DFT results

When the (110) surface of ScZrZn2 [Fm-3m] (7.0 Å film) is calculated with r2SCAN+SOC, the density of states within about 0.2 eV of the Fermi level is 0.947 states/eV per atom. When the (001) surface of Ca5Au2 [C2/c] (11.4 Å film) is calculated with r2SCAN+D3(BJ)-ATM, the density of states within about 0.2 eV of the Fermi level is 0.756 states/eV per atom. When the (110) facet of tetragonal Ag5Cu [P4/mmm] (slab thickness = 6.0 Å) is calculated with hybrid DFT (HSE06), the computed band gap is 0.00 eV. We ran DFT (r2SCAN) on a (11-20)-oriented slab of CuGdO2 (film thickness ~7 Å, plane indexed on the ordered lattice, La replacing the outermost Gd atoms) and found that its ionization potential is 3.29 eV.